DFT results

In the lab, TlCuTe2 (phase not stated) shows a band gap of 0.9 eV. Calculations on chalcopyrite TlCuTe₂ with AM05 yield a computed band gap of 0.00 eV.

With GGA-PBEsol, we obtain for Ni₂Sr₂As₂N (space group C2/m) (ε_[001] = +1%, uniaxial) a density of states within about 0.2 eV of the Fermi level of 0.602 states/eV per atom, an energy relative to the unstrained cell of 0.635 meV/atom and a uniaxial stress, positive in tension of 1.035 GPa.

With vdW-DF-C09, we obtain for TiCu₆Al intermetallic (space group Pmm2) a density of states within about 0.2 eV of the Fermi level of 0.452 states/eV per atom.

Calculations on body-centered cubic silver (ε_[001] = +2.4%, uniaxial) with OFR2 (remark: doubtful) yield an energy relative to the unstrained cell of -3.472 meV/atom.

With r²SCAN+D3(BJ), we obtain for 1T''-vanadium ditelluride (under biaxial strain of +1% in the (010) plane) a lattice constant a of 14.44 Å, a lattice constant b of 3.563 Å, a lattice constant c of 9.218 Å, a density of 6.876 g/cm³, a mean distance to the nearest neighbour of 2.621 Å and a shortest distance from V to its first shell of neighbours of 2.548 Å.

Calculations on Ni₃AgIn₄ intermetallic (space group Im-3m) with GGA-PBEsol (remark: doubtful) yield a density of states within about 0.4 eV of the Fermi level of 0.437 states/eV per atom.

With PET-OMat-S (machine-learned potential), we obtain for RuPtPdNi₅ intermetallic (space group P4/mmm) an energy of formation of 0.05 eV per atom.

With HSE06, we obtain for SrNiPdAlSi (space group Pma2) a volume of 18.1 Å³ per atom.

With r²SCAN, we obtain for La₃YLu₂O₉ (lanthanum yttrium lutetium oxide) (space group P3m1) (under biaxial strain of -2% in the (10-10) plane) a volume of 14.5 Å³ per atom.

Calculations on Rb₃RhH₆ (rubidium rhodium hydride) (space group Fm-3m) with LAK yield a computed smallest direct gap of 3.397 eV.

Calculations on FeCoMn intermetallic (space group Pnma) with r²SCAN yield a volume of 10.0 Å³ per atom.

Calculations on TiCrAs₂ (titanium chromium arsenide) (space group Pmc2₁) with WC yield a net moment of 0.56 μB per atom.

Calculations on Sn₅Mg₂S₅Se₂ (space group R3m) (under biaxial strain of -2.4% in the (10-10) plane) with r²SCAN yield a volume of 22.8 Å³ per atom.

Calculations on Sr2CdGeN (space group P21/m) (-2% biaxial strain in the (001) plane) with HSE06 yield a density of states within about 0.2 eV of the Fermi level of 0.336 states/eV per atom and a mean in-plane stress, positive in tension of -2.169 GPa.

Calculations on CO2 (space group Pbcn) (-0.75% biaxial strain in the (100) plane) with r²SCAN+D3(BJ) yield a hole mass (harmonic mean over directions) of 3.061 m_e, an energy relative to the unstrained cell of 0.098 meV/atom and a mean in-plane stress, positive in tension of -0.145 GPa.

Calculations on NaYAg₂Cl₆ (sodium yttrium silver chloride) (space group R3) (at p = 6 GPa) with LDA yield a computed band gap of 2.75 eV.

Calculations on Hg4S2SeTe (space group I-42m) with Stillinger-Weber (force field) yield a volume of 27.8 Å³ per atom.

With RPA@r²SCAN, we obtain for NbZn₂Ge (niobium zinc germanide) (space group P4/mmm) (remark: doubtful: it includes the strain energy of another functional's geometry) an energy of formation of -0.12 eV per atom.

Calculations on PdPtSi₂ (palladium platinum silicide) (space group P4mm) with HSE06 yield a volume of 14.2 Å³ per atom.

Calculations on CdPb₃SSe₃ (space group Imm2) (+2% strain along [100], no Poisson relaxation) with mTASK yield a mean electron mass of 0.36 electron masses.

With GGA-PBEsol, we obtain for cadmium indate (space group P-42m) an elastic constant C33 of 79.86 GPa, an elastic constant C44 of 28.64 GPa and a Poisson's ratio (Hill average) of 0.375.

With GGA-PBEsol, we obtain for V10Ru (space group C2/m) (+2% biaxial strain in the (001) plane, other dimensions held) a density of states within about 0.4 eV of the Fermi level of 1.320 states/eV per atom, an energy relative to the unstrained cell of 14.12 meV/atom and a mean in-plane stress, positive in tension of 8.261 GPa.

Calculations on Tl3NaS2 (space group P-4m2) with GGA-PBEsol yield a lowest optical phonon at the zone centre (negative if imaginary) of 16.90 cm⁻¹.

With r²SCAN, we obtain for U₂Co₃Si (uranium cobalt silicide) (space group P6₃/mmc) (+3.6% biaxial strain in (0001), no Poisson relaxation) a net moment of 0.43 μB per atom.